{"compound": "Ba3O8Sb2", "space_group": "R-3m", "method": "r²SCAN", "calculated density [g cm⁻³]": 5.70, "ΔE vs. competing phases [meV per atom]": 60, "E_coh [eV atom⁻¹]": 4.94}
{"compound": "N4TaY3", "space_group": "Cmmm", "method": "r²SCAN", "calculated density [g cm⁻³]": 7.90, "ΔE vs. competing phases [meV per atom]": 67, "E_coh [eV atom⁻¹]": 6.68, "electronic density of states at the Fermi level N(EF) [per eV per atom]": 0.21}
{"compound": "Ba2HfO6Ti", "space_group": "P4mm", "method": "r²SCAN", "calculated density [g cm⁻³]": 7.19, "ΔE vs. competing phases [meV per atom]": 2, "E_coh [eV atom⁻¹]": 6.75}
{"compound": "eskolaite (Cr2O3)", "method": "r²SCAN", "calculated density [g cm⁻³]": 5.24, "ΔE vs. competing phases [meV per atom]": -154, "E_coh [eV atom⁻¹]": 5.53, "observed": "density 5.21 g/cm³ (eskolaite, 298 K), cohesive energy 2680.4 kJ/mol (298.15 K, atomisation enthalpy at 298 K)"}
{"compound": "CsOCN", "space_group": "Ima2", "method": "r²SCAN", "calculated density [g cm⁻³]": 3.40, "ΔE vs. competing phases [meV per atom]": 13, "E_coh [eV atom⁻¹]": 5.07}
{"compound": "C3CrSc2", "space_group": "Pbam", "method": "r²SCAN", "calculated density [g cm⁻³]": 4.42, "ΔE vs. competing phases [meV per atom]": 14, "E_coh [eV atom⁻¹]": 6.21, "electronic density of states at the Fermi level N(EF) [per eV per atom]": 0.34}
{"compound": "Heusler Fe2SiTi", "method": "r²SCAN", "calculated density [g cm⁻³]": 6.93, "ΔE vs. competing phases [meV per atom]": -37, "E_coh [eV atom⁻¹]": 5.20}
{"compound": "PrRh2Ge2", "space_group": "I4/mmm", "method": "r²SCAN", "calculated density [g cm⁻³]": 8.94, "ΔE vs. competing phases [meV per atom]": -63, "electronic density of states at the Fermi level N(EF) [per eV per atom]": 0.54}
{"compound": "BaCu2S2", "space_group": "I41/amd", "method": "r²SCAN", "calculated density [g cm⁻³]": 4.37, "ΔE vs. competing phases [meV per atom]": 49, "E_coh [eV atom⁻¹]": 4.23}
{"compound": "CoLa6Pb2", "space_group": "Fm-3m", "method": "r²SCAN", "calculated density [g cm⁻³]": 7.63, "ΔE vs. competing phases [meV per atom]": 7, "E_coh [eV atom⁻¹]": 4.25, "electronic density of states at the Fermi level N(EF) [per eV per atom]": 0.60}
{"compound": "N5Sc6", "space_group": "C2/m", "method": "r²SCAN", "calculated density [g cm⁻³]": 4.09, "ΔE vs. competing phases [meV per atom]": -18, "E_coh [eV atom⁻¹]": 6.38, "electronic density of states at the Fermi level N(EF) [per eV per atom]": 0.20}
{"compound": "chalcopyrite MgP2Sn", "method": "r²SCAN", "calculated density [g cm⁻³]": 3.40, "ΔE vs. competing phases [meV per atom]": -10, "E_coh [eV atom⁻¹]": 3.35}
{"compound": "HfK2O3", "space_group": "Pnma", "method": "r²SCAN", "calculated density [g cm⁻³]": 4.79, "ΔE vs. competing phases [meV per atom]": 6, "E_coh [eV atom⁻¹]": 5.50}
{"compound": "AlLuNi", "space_group": "P-62m", "method": "r²SCAN", "calculated density [g cm⁻³]": 8.49, "ΔE vs. competing phases [meV per atom]": 11, "E_coh [eV atom⁻¹]": 4.82, "electronic density of states at the Fermi level N(EF) [per eV per atom]": 0.66}
{"compound": "beta-quartz-type AlO4P", "method": "r²SCAN", "calculated density [g cm⁻³]": 2.37, "ΔE vs. competing phases [meV per atom]": 14, "E_coh [eV atom⁻¹]": 5.90, "observed": "AlO4P (berlinite, P3121): density 2.64 g/cm³"}
{"compound": "LiNpSb2", "space_group": "P4/nmm", "method": "r²SCAN", "calculated density [g cm⁻³]": 7.96, "ΔE vs. competing phases [meV per atom]": -33, "E_coh [eV atom⁻¹]": 3.58, "electronic density of states at the Fermi level N(EF) [per eV per atom]": 0.18}
{"compound": "cubic NZr", "method": "PBEsol", "calculated density [g cm⁻³]": 7.41, "ΔE vs. competing phases [meV per atom]": -97, "electronic density of states at the Fermi level N(EF) [per eV per atom]": 0.33, "observed": "density 7.32 g/cm³ (theoretical density)"}
{"compound": "Pr2InH2", "space_group": "I4/mmm", "method": "r²SCAN", "calculated density [g cm⁻³]": 6.50, "ΔE vs. competing phases [meV per atom]": -27, "electronic density of states at the Fermi level N(EF) [per eV per atom]": 0.26}
{"compound": "CaNaSi2", "space_group": "Cmcm", "method": "r²SCAN", "calculated density [g cm⁻³]": 2.06, "ΔE vs. competing phases [meV per atom]": 14, "E_coh [eV atom⁻¹]": 3.45, "electronic density of states at the Fermi level N(EF) [per eV per atom]": 0.22}
{"compound": "Ca5As4P4", "space_group": "C2/m", "method": "r²SCAN", "calculated density [g cm⁻³]": 3.34, "ΔE vs. competing phases [meV per atom]": -5, "E_coh [eV atom⁻¹]": 3.77}
{"compound": "AlC2Ta3 MAX phase", "method": "r²SCAN", "calculated density [g cm⁻³]": 12.45, "ΔE vs. competing phases [meV per atom]": -15, "E_coh [eV atom⁻¹]": 7.77, "electronic density of states at the Fermi level N(EF) [per eV per atom]": 0.07, "observed": "density 12.2 g/cm³ (theoretical density from lattice parameters)"}
{"compound": "N8Zr7", "space_group": "P-1", "method": "r²SCAN", "calculated density [g cm⁻³]": 6.57, "ΔE vs. competing phases [meV per atom]": 3, "E_coh [eV atom⁻¹]": 7.09, "electronic density of states at the Fermi level N(EF) [per eV per atom]": 0.23}
{"compound": "orthorhombic N2SiZn", "method": "r²SCAN", "calculated density [g cm⁻³]": 4.91, "ΔE vs. competing phases [meV per atom]": -206, "E_coh [eV atom⁻¹]": 4.90}
{"compound": "GeIn2MgN4", "space_group": "I-42m", "method": "r²SCAN", "calculated density [g cm⁻³]": 5.84, "ΔE vs. competing phases [meV per atom]": 40, "E_coh [eV atom⁻¹]": 4.07}